| crystal | symmetry | system | method | remark | result |
|---|---|---|---|---|---|
| B2 Ba1 Pt8 Sr1 | P6/mmm | - | DFT-r2SCAN | - | density of states within about 0.4 eV of the Fermi energy 0.480 states/eV per atom |
| rock-salt ZrAs | - | - | DFT-r2SCAN | - | density of states within about 0.4 eV of the Fermi energy 0.513 states/eV per atom; highest zone-center phonon frequency of the computed cell 232.8 1/cm |
| Hf1 K3 O9 Ta2 | P3̄m1 | neutral C interstitial (Cᵢ), 45-atom simulation cell | r2SCAN-L | doubtful: the average over energy may be far from the value at the Fermi level itself, and can even change the other way | density of states within about 0.4 eV of the Fermi energy 0.061 states/eV per atom |
| Ba2 Pd4 Sb3 Sn1 | C222 | substitutional Pt on the Pd site (Pt(Pd)) (site 2 of 3), on 1 of 12 sublattice sites | DFT-HSE06 | - | density of states within about 0.4 eV of the Fermi energy 0.422 states/eV per atom |
| Ge2 La2 Pd1 | C2/m | - | r2SCAN+rVV10 | - | density of states within about 0.4 eV of the Fermi energy 0.537 states/eV per atom |
| Rh1 Ru4 | P3̄m1 | substitutional Pt on the Ru site (Pt(Ru)) (site 1 of 4), Pt doping level: 4.17% | DFT-PBEsol | - | density of states within about 0.4 eV of the Fermi energy 0.935 states/eV per atom |
| C1 N3 Nb8 | P3̄m1 | neutral N vacancy defect (Vac(N)) (site 1 of 2), 48-atom simulation cell | r2SCAN+SOC | - | density of states within about 0.4 eV of the Fermi energy 0.496 states/eV per atom |
| Al3 Ir1 Rh2 | P4/mmm | - | HSE03 | - | density of states within about 0.4 eV of the Fermi energy 0.228 states/eV per atom |
| Ca2LaAlN | P4/mmm | - | v2-sregTM | - | density of states within about 0.4 eV of the Fermi energy 0.794 states/eV per atom |
| LaZnAl | Imm2 | neutral La vacancy (site 2 of 2), 24-atom cell | rMS-RPBEl | doubtful: the average over energy may be far from the value at the Fermi level itself, and can even change the other way | density of states within about 0.4 eV of the Fermi energy 0.551 states/eV per atom |
| C7 Hf3 Nb3 Ti1 | Cm | neutral Hf vacancy defect (Vac(Hf)) (site 1 of 3), 42-atom simulation cell | r2SCAN+SOC | - | density of states within about 0.4 eV of the Fermi energy 0.269 states/eV per atom |
| TiMoCo6Al4 | I4/mmm | - | DFT-r2SCAN | - | density of states within about 0.4 eV of the Fermi energy 0.593 states/eV per atom; mixing enthalpy with respect to P4/mmm MoCo₃Al₂ and P4/mmm TiCo₃Al₂ 48.42 meV per atom |